Calculated properties

crystal & symmetry & method & remark & result & observed \\
\hline
SrNiPdO4 & Imma & HSE06 & - & high-frequency dielectric constant ε_∞ 5.14; optical index n 2.27; birefringence Δn 0.465; reflectance R (hν < E_g) 0.150; electronic polarisability 12.6 Å³ per formula unit & - \\
monoclinic S4ScTa & P2/m & HSE06 & - & high-frequency dielectric constant ε_∞ 8.99; optical index n 3.00; birefringence Δn 1.046; reflectance R (hν < E_g) 0.250; electronic polarisability 22.1 Å³ per formula unit & - \\
triclinic Fe11O12 & P-1 & r2SCAN+U and HSE06 & - & high-frequency dielectric constant ε_∞ 5.72; ε_ion 12.0; optical index n 2.39; birefringence Δn 0.244; reflectance R (hν < E_g) 0.168; electronic polarisability 34.7 Å³ per formula unit & - \\
ilmenite-type lithium niobate & R-3 & r2SCAN & - & high-frequency dielectric constant ε_∞ 4.15; ε_ion 17.4; optical index n 2.04; birefringence Δn 0.386; reflectance R (hν < E_g) 0.117; electronic polarisability 6.81 Å³ per formula unit & LiNbO3 (R3c): electronic permittivity 4.5 (single crystal, at 1060 nm, square of refractive index at 1.06 um), refractive index 2.3 (at 488 nm, 298 K), size of the birefringence 0.086 (single crystal, at 633 nm) \\
tetragonal BaFe2Se4 & I4/m & HSE06 & - & high-frequency dielectric constant ε_∞ 7.42; optical index n 2.72; birefringence Δn 0.427; reflectance R (hν < E_g) 0.214; electronic polarisability 29.7 Å³ per formula unit & - \\
monoclinic AuO9V3 & C2/c & HSE06 & - & high-frequency dielectric constant ε_∞ 4.04; optical index n 2.01; birefringence Δn 0.216; reflectance R (hν < E_g) 0.112; electronic polarisability 25.7 Å³ per formula unit & - \\
tetragonal Ag2CaS4Ti & I-42m & r2SCAN & - & high-frequency dielectric constant ε_∞ 6.45; ε_ion 3.83; optical index n 2.54; birefringence Δn 0.115; reflectance R (hν < E_g) 0.189; electronic polarisability 29.9 Å³ per formula unit & - \\
Y2Cr2O7 & I41/a & r2SCAN+U and HSE06 & - & high-frequency dielectric constant ε_∞ 5.89; ε_ion 37.4; optical index n 2.43; birefringence Δn 0.005; reflectance R (hν < E_g) 0.173; electronic polarisability 18.2 Å³ per formula unit & - \\
Sr2FeN2 & C2/m & r2SCAN and HSE06 & - & high-frequency dielectric constant ε_∞ 6.28; ε_ion 10.6; optical index n 2.51; birefringence Δn 0.331; reflectance R (hν < E_g) 0.185; electronic polarisability 13.9 Å³ per formula unit & - \\
triclinic AgBi2F12 & P-1 & r2SCAN+rVV10 and HSE06 & - & high-frequency dielectric constant ε_∞ 2.65; ε_ion 3.42; optical index n 1.63; birefringence Δn 0.078; reflectance R (hν < E_g) 0.057; electronic polarisability 18.1 Å³ per formula unit & - \\
monoclinic F6HoKRb2 & P2_1/c & r2SCAN & - & high-frequency dielectric constant ε_∞ 2.00; ε_ion 5.56; optical index n 1.41; birefringence Δn 0.004; reflectance R (hν < E_g) 0.029; electronic polarisability 11.7 Å³ per formula unit & - \\
orthorhombic AlMgO4V & Imma & r2SCAN+U and HSE06 & has imaginary modes & high-frequency dielectric constant ε_∞ 3.58; optical index n 1.89; birefringence Δn 0.083; reflectance R (hν < E_g) 0.095; electronic polarisability 7.64 Å³ per formula unit; highest longitudinal-optic (LO) polar mode frequency 858 cm^-1 & - \\
monoclinic indium germanate & - & HSE06 & - & high-frequency dielectric constant ε_∞ 3.40; optical index n 1.84; birefringence Δn 0.056; reflectance R (hν < E_g) 0.088; electronic polarisability 15.1 Å³ per formula unit & - \\
monoclinic LuO4Y & Cm & HSE06 & - & high-frequency dielectric constant ε_∞ 3.67; optical index n 1.92; birefringence Δn 0.138; reflectance R (hν < E_g) 0.099; electronic polarisability 8.43 Å³ per formula unit & - \\
monoclinic Ag2Ba2Se3 & C2/m & HSE06 & - & high-frequency dielectric constant ε_∞ 6.17; optical index n 2.48; birefringence Δn 0.083; reflectance R (hν < E_g) 0.181; electronic polarisability 29.6 Å³ per formula unit & - \\
tetragonal ZnAl2S4 (zinc thioaluminate) & I-42m & HSE06 & - & high-frequency dielectric constant ε_∞ 4.64; optical index n 2.15; birefringence Δn 0.006; reflectance R (hν < E_g) 0.134; electronic polarisability 19.0 Å³ per formula unit & - \\
orthorhombic La2O4Zn & Pnma & r2SCAN & - & high-frequency dielectric constant ε_∞ 3.88; ε_ion 10.9; optical index n 1.97; birefringence Δn 0.038; reflectance R (hν < E_g) 0.107; electronic polarisability 14.1 Å³ per formula unit & - \\
tetragonal Al2CO (aluminum monoxycarbide) & P-4m2 & r2SCAN & - & high-frequency dielectric constant ε_∞ 5.02; ε_ion 5.81; optical index n 2.24; birefringence Δn 0.198; reflectance R (hν < E_g) 0.147; electronic polarisability 6.07 Å³ per formula unit & Al2CO (hexagonal, P63mc): refractive index 2.16 (at 589 nm, along c) \\
perovskite ErLaO3 & - & HSE06 & - & high-frequency dielectric constant ε_∞ 4.02; optical index n 2.01; birefringence Δn 0.052; reflectance R (hν < E_g) 0.112; electronic polarisability 8.93 Å³ per formula unit & - \\
triclinic VCl3 (vanadium(III) chloride) & P-1 & r2SCAN+U+rVV10 and HSE06 & - & high-frequency dielectric constant ε_∞ 3.62; ε_ion 2.02; optical index n 1.90; birefringence Δn 0.224; reflectance R (hν < E_g) 0.097; electronic polarisability 10.3 Å³ per formula unit & - \\
monoclinic Bi6O16P2Ti & C2 & HSE06 & - & high-frequency dielectric constant ε_∞ 4.67; optical index n 2.16; birefringence Δn 0.081; reflectance R (hν < E_g) 0.135; electronic polarisability 45.4 Å³ per formula unit & - \\
MgAuF5 & P-1 & r2SCAN & - & high-frequency dielectric constant ε_∞ 2.48; ε_ion 2.32; optical index n 1.57; birefringence Δn 0.229; reflectance R (hν < E_g) 0.050; electronic polarisability 7.53 Å³ per formula unit & - \\
rhombohedral MgZrO3 (magnesium zirconate) & R3c & HSE06 & - & high-frequency dielectric constant ε_∞ 3.82; optical index n 1.95; birefringence Δn 0.036; reflectance R (hν < E_g) 0.104; electronic polarisability 6.64 Å³ per formula unit & - \\
Cu4TiS4 & I-42m & HSE06 & - & high-frequency dielectric constant ε_∞ 7.50; optical index n 2.74; birefringence Δn 0.016; reflectance R (hν < E_g) 0.216; electronic polarisability 25.3 Å³ per formula unit & - \\